bare amorphous HfO2, etch step *HfF + HF(g) → *HfF-F + H (on 1 O) (HF splitting its H-F bond; once the site has reacted with 1 HF), 1.19 nm² cell
functional: r2SCAN+rVV10
remark: one patch of a glass that a learned potential made
Hf-F distance at the transition state (a bond that the reaction forms): 2.41 Å
F-H distance at the transition state (a bond that the reaction breaks): 1.16 Å
lower bound on the transition state's imaginary frequency: 475 cm-1